{"formula": "Al2Ga2CO4", "sg": "Cc", "xc": "PBE", "remark": "doubtful: it includes the strain energy of another functional's geometry", "alloy formation enthalpy from the Cmc21 parent compounds Al₄CO₄ and Ga₄CO₄ [meV/atom]": -12.23}